Within MS2, ordered Cs1.5K0.5S (space group P-4m2) (remark: doubtful: it includes the strain energy of another functional's geometry) is found to have a formation energy of -1.13 eV per atom.
Within DFT-LDA, Sn2Au2LaBa (space group P-3m1) (remark: doubtful: it includes the strain energy of another functional's geometry) is found to have a formation energy of -0.81 eV per atom.
Within DFT-LDA, Hg2Zn2Se3Te (space group P3m1) is found to have a formation energy of -0.36 eV per atom.
Within DFT-LDA, Zn2Pb2STe2Se (space group Pm) (remark: doubtful: it includes the strain energy of another functional's geometry) is found to have a formation energy of -0.35 eV per atom.
Within SOGGA, SrZnCdF6 (space group P312) is found to have a formation energy of -2.73 eV per atom.
SnGa2CuSr (space group Imm2) was studied in r²SCAN, where its formation energy equals -0.41 eV per atom.
Within GGA-PBEsol, AgS2 (space group Cc) is found to have a formation energy of 0.01 eV per atom.
GaAlSrB2O7 (space group R3) was studied in r²SCAN, where its formation energy equals -2.80 eV per atom.